First-principles data

| Formula | Case | Functional | Remark | Result |
|---|---|---|---|---|
| a free-standing (010) film of 6 cation layers cut from monoclinic (P21/c) ZrO2 | with 4 H2O taken up on each face per 27 Å² cell | r2SCAN+rVV10 | not checked against measurements | average bond length d_avg of surface O coordinated to 3 metal atoms 2.11 Å; mean net Bader charge of surface O coordinated to 3 metal atoms -1.32 e; mean cation–OH bond distance for 1-fold coordinated OH at the surface 2.10 Å; mean Bader charge qB of surface OH ligands bound to 1 metal centre -0.68 e; ⟨dM–OH⟩ for surface μ_2-OH 2.16 Å; average Bader charge per surface OH group with 2 cation neighbors -0.68 e |
| substrate-free HfO2 film 6 cation layers thick, cut parallel to the (001) plane of the tetragonal P42/nmc crystal | indexed on a 3.6 × 3.6 × 5.2 Å cell, with 1 × (O replaced by 2 Cl) on each face per 25 Å² cell | r2SCAN+rVV10 | not checked against measurements; the film left that phase as it relaxed, and what it became depends on the search | average bond length of 3-fold coordinated O at the surface with the higher vacuum level 2.07 Å; average Bader charge of O bonded to 3 cations at the surface with the higher vacuum level -1.30 e; average bond length of 4-fold coordinated O at the surface with the higher vacuum level 2.23 Å; average Bader charge of O bonded to 4 cations at the surface with the higher vacuum level -1.37 e |
| vacuum-separated Hf0.5Zr0.5O2 (011) slab containing 8 cation layers and constructed from the monoclinic structure (space group P21/c) | Hf and Zr in alternate planes, with 2 × (O replaced by 2 F) on each face per 38 Å² cell | r2SCAN+rVV10 | not checked against measurements | average bond length d_avg of surface O coordinated to 3 metal atoms 2.08 Å; mean net Bader charge of surface O coordinated to 3 metal atoms -1.30 e |